First-principles data

Formula, Functional, Ideal work of separation [J m⁻²], "Effective work of adhesion min(W_sep, 2γ_metal) [J m⁻²]", Young's contact angle [deg], Interfacial separation [Å]
Na(110)–B-terminated aluminium diboride-structured TaB2(0001) interface, r2SCAN+rVV10, 1.96, 0.53, 0, 2.13